DFT results

[HSE06-D3(BJ)//r2SCAN+rVV10] SnF₄ surface with (001) orientation, reaction Sn(CH3CN)2* + 4 F* → Sn vacancy + SnF4(CH3CN)2(g) at a top Sn atom (originally bonded to 6 F), A = 1.65 nm² per surface cell (remark: not checked against measurements; a state may be metastable): desorption energy of the etch product = 4.15 eV
[DFT-r2SCAN] amorphous In-Ga-Zn oxide (In:Ga:Zn = 3:2:1), 11 O atoms (those within 4 Å of the defect) at an O vacancy (charge 0; the missing O was bonded to 2 In and 2 Ga; nearest metals Ga at 1.7 Å, Ga at 1.8 Å, In at 2.0 Å, In at 2.4 Å and In at 3.5 Å) (remark: not checked against measurements; a learned potential made the glass; includes a lasting rearrangement of the glass): mean initial-state O 1s binding-energy shift (relative to the same atoms without the defect) = 0.27 eV
[rev-vdW-DF2//r2SCAN+rVV10] Si0.5Ge0.5(100), with OH on each dimer's Si and H on its Ge, on alternate sides of the row, etch step (*Ge)2(*GeH)Si(OH) + HF(g) + H2O(g) → (*Ge)2SiF(OH) + *GeH2 + H2O(g) (HF breaking the Si-Ge dimer bond, with H2O as the proton's relay), at the Si that starts bonded to O at 1.66, Ge at 2.39, Ge at 2.39 and Ge at 2.46 Å, whose 2.46 Å bond breaks, 1.22 nm² cell (remark: r2SCAN+rVV10 missed its lab check on barriers; one random arrangement of the alloy): activation barrier (from the adsorbed state) = 0.80 eV, transition-state energy (relative to the separated reactants) = -0.41 eV, reverse barrier (from an intermediate) = 1.41 eV, overall barrier (largest rise from any state to a later one, desorption included) = 0.80 eV
[DFT-r2SCAN] HfOsGe (P-62m) (remark: not checked against measurements; the lattice has imaginary phonons at 295 K in one or more functionals): share of the Fermi surface area (closed electron pockets) = 25 %, share of the Fermi surface area (open sheets) = 66 %, share of the Fermi surface area (closed hole pockets) = 8 %
[DD-r2SCAN] ordered Hf₀.₅Zr₀.₅O₂ (Pc), C incorporated on the O sublattice, 1Hf+2Zr-coordinated O site (mean 2.11 Å), net spin polarization 0 μB in the 0 charge state and 1 μB in the -1 charge state, -1 state taken in its metastable configuration (remark: one charge is never the lowest (negative U); a lower electronic state was found; such values missed their lab check): relaxation energy (charge 0, from the geometry of charge -1) = 1.42 eV
[PBEsol on rescaled r2SCAN geometries] hexagonal titanium (Ti) (P6₃/mmc), free-standing (0001) slab, 2.32 nm thick,, number of atomic layers N = 10 (remark: not checked against measurements): excess energy over the bulk crystal (0 K) = 0.198 eV/atom, excess energy per nominal surface area (0 K) = 2.17 J/m²
[r2SCAN+rVV10//rev-vdW-DF2] reaction Hf(CH3O)(MeCp)2(CH3)* → Hf(MeCp)2(CH3)* + CH3O* on Hf/N-terminated HfN(100) (remark: the same calculation in rev-vdW-DF2 missed its lab check): activation barrier from the adsorbed reactant = 1.01 eV, energy of the transition state relative to the gas-phase reactant = -1.83 eV
[HSE06 on r2SCAN geometries] amorphous ternary oxide containing indium and gallium in a mole ratio of 3 to 1, In atom (bonded to 6 O; 3.06 Å from the defect) at interstitial H (charge -1; as H on metal; nearest metals In at 1.9 Å, In at 1.9 Å, In at 2.4 Å, In at 3.1 Å and In at 3.2 Å) (remark: such values missed their lab check, which had only other elements; a learned potential made the glass; usually not the lowest form at this charge): quadrupole coupling C_Q of ¹¹⁵In = 259 MHz
[DFT-r2SCAN] hexagonal tantalum disilicide (TaSi₂) (P6₂22), B at an interstitial site (remark: not checked against measurements): formation energy relative to that of B's most stable site (extreme Si-rich limit, where a native defect costs no energy) = 0.65 eV
[optB86b-vdW on r2SCAN geometries] hexagonal tantalum nitride (TaN) (P6̄2m), Geᵢ diffusion (remark: not checked against measurements): migration barrier (along [001]) = 3.83 eV, upper bound on the migration barrier (in all three dimensions) = 3.95 eV, energy of the true interstitial above the lowest form, where it takes a host atom's site = 2.21 eV, migration barrier as a true interstitial, never resting on a host atom's site = 1.74 eV
[DD-PBE0] interstitial O₂ in an amorphous In–Ga–Zn oxide with atomic ratio In:Ga:Zn = 1:1:2, at a site beside a void where it rests at charge 0 as a triplet O2 molecule, with O bonded to Zn at 2.38 Å, Zn at 2.41 Å, and O bonded to no metal, Fermi level at the conduction band minimum, against O2 gas (remark: a learned potential made the glass; not checked against measurements, and a related check on crystals missed; without dispersion; one site in one model): formation energy (charge 0) = 1.77 eV, formation energy (charge -1) = 0.71 eV, formation energy (charge -2) = -0.46 eV
[rev-vdW-DF2] WCl6 adsorbed on Si-terminated tetragonal WSi2(112) precovered with 3.2 N(CH3)2 per nm², 1.24 nm² cell (remark: this method missed its lab check on clean surfaces; it may split as it lands): adsorption energy (negative if bound) = -2.14 eV
[DFT-r2SCAN] hexagonal silicon carbide (SiC) (P6₃mc), Cu_Si at an a-type edge threading dislocation, 4H stacking, [0001] line with b = 1/3⟨11-20⟩, glide on (11̄00), lowest-energy reconstruction found for the core, single defect per 10.1 Å length of dislocation: distance from Cu to its nearest atom (at the core, charge -1) = 2.08 Å, Löwdin charge of Cu (at the core, charge -1) = 0.98 e, Hirshfeld moment of Cu (at the core, charge -1) = 0.32 μB, distance of its best site from the core's centre (charge -1) = 0.9 Å, excess Voronoi volume of its best site in the clean core (charge -1) = 36.3 %
[DFT-r2SCAN] diamond cubic silicon (Fd3̄m), complex of a substitutional Au atom and a substitutional N atom, ground-state structure at each charge state q: relaxation volume (charge +1, Fermi level at the valence band top) = -17.9 Å³, relaxation volume (charge +1, Fermi level at the conduction band bottom) = -20.8 Å³, slope of the formation energy with tensile biaxial strain in the (001) plane (charge +1, Fermi level at the valence band top, minimum over orientations) = 89 meV/%, slope of the formation energy with tensile biaxial strain in the (001) plane (charge +1, Fermi level at the valence band top, maximum over orientations) = 161 meV/%, slope of the formation energy with tensile strain under uniaxial stress along [110] (charge +1, Fermi level at the valence band top, minimum over orientations) = -4 meV/%, slope of the formation energy with tensile strain under uniaxial stress along [110] (charge +1, Fermi level at the valence band top, maximum over orientations) = 156 meV/%
[DFT-r2SCAN] an extra S atom in amorphous WSi2, in one cell, at the most stable site, with nearby atoms Si 2.19, Si 2.36, Si 2.36, W 2.47 Å away, without zero-point energy (remark: not checked against measurements; a most stable site has a host atom moved to another place, and a lower one may have been missed; a learned potential made the glass): solution energy at the most stable site (per atom, from triplet S2 gas) = -0.99 eV
[DFT-HSE06] amorphous Al₂O₃ film on amorphous InGaZnO₄, O atom (bonded to 1 Zn at 1.95 Å, 1 Ga at 1.97 Å and 1 In at 2.21 Å; 2.9 Å from the defect's centre; 5.4 Å into the amorphous InGaZnO4 from the interface) at interstitial O (charge -2; 6.4 Å into the amorphous InGaZnO4 from the interface) in a stack (remark: one small model of the interface; includes a wider rearrangement of the stack): intrinsic-atomic-orbital (IAO) charge of O (ground state) = -1.04 e
[transition-state theory on HSE06-D3(BJ)//r2SCAN+rVV10] α-cristobalite SiO2(101) with 4.9 Cl per nm², etch step (*O)SiCl3 + HF(g) → *OH + SiCl3F(g) (HF breaking the last Si-O back bond; once the site has reacted with 2 HCl), 1.63 nm² cell (remark: r2SCAN+rVV10 missed its lab check on barriers): log10 of the rate of crossing the barrier in s⁻¹ (from the gas at 1 Torr, per free site, 25 °C) = -8.2, log10 of the rate of crossing the barrier in s⁻¹ (from the gas at 1 Torr, per free site, 250 °C) = -3.8, log10 of the rate of crossing the barrier in s⁻¹ (from the gas at 1 Torr, per free site, 600 °C) = -1.3, log10 of the rate constant of crossing the barrier in s⁻¹ (from the adsorbed state, 25 °C) = -0.9, log10 of the rate constant of crossing the barrier in s⁻¹ (from the adsorbed state, 250 °C) = 4.8
[DFT-r2SCAN] substitutional indium (In_Hf) near the interface in an amorphous HfO₂-on-InGa₃Zn₂O₈ stack, both layers amorphous, a-HfO₂ side, 5.7 Å from interface 2, site with 7 O nearest neighbors (remark: one site in one model; one charge is only metastable; the glass itself may hold the carrier; includes a wider rearrangement of the stack; the same calculation in HSE06 missed its lab check): transition level above valence band of amorphous InGa3Zn2O8 (0/-1) = -0.33 eV
[r2SCAN-D4/SMD//B3LYP-D4] Si-Si scission by HF(aq) (Si model cluster: SiF₃-SiH(SiH₃)₂), explicit solvation by 3 further H2O, 1 mol dm⁻³ etchant, associative mechanism as an alternative to the lowest route found (remark: this method missed its lab check): Gibbs energy barrier at 25 °C (largest rise from the reactants or any minimum reached first) = 81.6 kJ/mol
[optB88-vdW on rev-vdW-DF2 geometries] bare (101) surface of anatase TiO₂, ordered monolayer of the carboxylic acid C12H25NO2 (R-COOH → RCOO* + H*, R = 11-aminoundecyl, H* on a surface anion), packing density 2.58 molecules/nm², 1 per supercell (remark: not checked against measurements): reaction energy per molecule (from the uncoated surface and the gas, negative if favourable) = -2.67 eV
[DFT-r2SCAN] zinc-blende ZnTe, complex of Cl incorporated on the Te sublattice and a vacant Zn site, charge -1, C3v symmetry, atom: the defect's Cl, with 3 Zn as neighbours: single-atom (Einstein) wavenumber (stiffest axis, with all other atoms held) = 137 cm-1, single-atom (Einstein) wavenumber (middle axis, with all other atoms held) = 135 cm-1, single-atom (Einstein) wavenumber (softest axis, with all other atoms held) = 117 cm-1
[HISS] monoclinic hafnium oxide, complex of H at an interstitial site and an O self-interstitial, μ_tot(q = +1) = 0 μB, μ_tot(q = 0) = 1 μB, q = 0 in a metastable atomic configuration (remark: one charge is never the lowest (negative U); this method missed its lab check): transition level above valence band (+1/0) = 3.19 eV, transition level below conduction band (+1/0) = 3.39 eV
[HSE06-D3(BJ)//r2SCAN+rVV10] H-covered GaP(001)-2×2, reaction Ga(C2H5)3(g) + H* → Ga(C2H5)2* + C2H6(g) (exchange with a surface group; the molecule's C atom bonds to the surface group's H atom, and the rest of the molecule stays on the surface) at a surface P atom, one H on each dimer, 1.18 nm² cell (remark: not checked against measurements): adsorption energy before reaction (negative if bound) = -1.41 eV, reaction energy (from the separated reactants to the separated products) = -1.75 eV, reaction energy (from the separated reactants to the adsorbed products, before desorption) = -1.69 eV
[rev-vdW-DF2] saddle point for O migration into the Si/Ti-terminated (0001) surface of Ti₅Si₃, θ_O = 4.2 nm⁻² (2 atoms/cell), least-bound adatom between its lowest on-surface minimum and its lowest subsurface minimum at depth ≤ 2.15 Å, rest of the adlayer still adsorbed (remark: the saddle leads to a state with another adatom moved): largest displacement of a host atom (in the cell, from all its O atoms together) = 0.54 Å, strain energy of the host lattice (in the cell, from all its O atoms together) = 1.00 eV